Calculated properties

Na14Ho13F53 (space group P1) by r2SCAN0 (remark: 4f levels left out) → computed band gap 10.05 eV
orthorhombic zinc metagermanate (space group Pca21) by DFT (r2SCAN) → computed band gap 2.56 eV
BiZn2BF4 (space group I-4) by hybrid DFT (HSE06) → computed band gap 2.01 eV
hexagonal Cu3Ta7O19 (space group P63/m) by hybrid DFT (HSE06) → computed band gap 2.45 eV
tetragonal BiO2F (space group P4/mmm) by DFT (r2SCAN) → computed band gap 0.00 eV
tetragonal ZnMn2WN4 (space group I-42m) by hybrid DFT (HSE06) → computed band gap 2.40 eV
Cs3Rb6Tl3Re12Te29Se (space group R3) by hybrid DFT (HSE06) → computed band gap 1.65 eV
orthorhombic lithium indium ditelluride (space group Pmc21) by GW (G₀W₀@r2SCAN) → computed band gap 2.24 eV [experimental value: LiInTe2 (chalcopyrite, I-42d): band gap = 1.46 eV]
monoclinic BeSiSe3 (space group Cc) by hybrid DFT (HSE06) → computed band gap 2.06 eV
monoclinic Be4S5 (space group C2/c) by hybrid DFT (HSE06) → computed band gap 2.71 eV
rhombohedral LiY3ZnAs4 (space group R3m) by hybrid DFT (HSE06) → computed band gap 0.00 eV
wurtzite BeTe (space group P63mc) by TASK → computed band gap 3.30 eV [experimental value: BeTe (zinc blende, F-43m): band gap = 2.8 eV (300 K, indirect, optical reflection)]
trigonal Li2Zn2Mo2O9 (space group P-3c1) by hybrid DFT (HSE06) → computed band gap 3.57 eV
rhombohedral Ba2Bi2TiNb2O12 (space group R-3m) by hybrid DFT (HSE06) → computed band gap 3.65 eV
tetragonal Mg7ZnO8 (space group P4/mmm) by DFT (r2SCAN) → computed band gap 3.63 eV
BiNOF6 (space group P-1) by hybrid DFT (HSE06) → computed band gap 4.94 eV